DFT results

* ThMn12-type Be12Ti, V(Be) (q = 0) defect, Wyckoff 8i, x = 0.35, y = 0, z = 0, beryllium-rich growth: r²SCAN energy of formation 1.69 eV
* Rh3Ce in Pm-3m, No. 221, V(Rh) (q = 0) defect, in the rhodium-rich limit: r²SCAN energy of formation 1.31 eV
* Ba6As3P in P2_1/c, No. 14, V(P) (q = 0) defect, in the phosphorus-rich limit: r2SCAN+rVV10 (remark: Another defect let the crystal relax to a form that is 10 meV per atom lower, so the crystal is unstable at 0 K) energy of formation 3.03 eV
* Y3RhIn5 in P-62m, neutral Rh vacancy, Rh-rich: r²SCAN energy of formation 2.19 eV
* Ga2NiHf6 in P-62m, No. 189, V(Ni) (q = 0) defect, in the nickel-rich limit: r²SCAN energy of formation 1.98 eV
* ScLaSi in I4/mmm, No. 139, V(Si) (q = 0) defect, in the silicon-rich limit: r²SCAN energy of formation 2.93 eV
* AlCo3Mn2 in Cmmm, No. 65, V(Mn) (q = 0) defect, in the manganese-rich limit: r²SCAN (remark: ends as Co on Mn's site beside a vacancy of Co) energy of formation 1.88 eV
* BiHo3K4Te8 in R-3m, No. 166, V(K) (q = 0) defect, Wyckoff position 3a at (0, 0, 0), K-rich limit: r2SCAN+rVV10 energy of formation 3.07 eV
* GaCa6N5 in P6_3/mcm, No. 193, V(Ca) (q = 0) defect, in the calcium-rich limit: r²SCAN energy of formation 4.72 eV
* Y2BaS4 in Pnma, No. 62, V(Ba) (q = 0) defect, in the barium-rich limit: r2SCAN+rVV10 energy of formation 7.73 eV
* BeSiAsP in Cc, No. 9, V(Be) (q = 0) defect, in the beryllium-rich limit: r²SCAN energy of formation 3.28 eV
* ZnCdSe2 in I-42d, No. 122, V(Se) (q = 0) defect, in the selenium-rich limit: r2SCAN+rVV10 energy of formation 3.18 eV
* V5S8 in C2/m, No. 12, v(S) (q = 0) defect, Wyckoff 4i, x = 0.01, y = 0, z = 0.32, sulfur-rich growth: r²SCAN energy of formation 2.47 eV
* In4Se3S in P6_3mc, No. 186, V(S) (q = 0) defect, in the sulfur-rich limit: r2SCAN+rVV10 energy of formation 2.84 eV
* La2RhIn8 in P4/mmm, neutral In vacancy, site 2e at 0 0.5 0.5, In-rich: r²SCAN energy of formation 1.09 eV
* Ti5Si4 in P4_12_12, No. 92, V(Si) (q = 0) defect, 8b lattice site, (x, y, z) = (0.14, 0.79, 0.92), Si-rich chemical potential limit: r²SCAN energy of formation 3.24 eV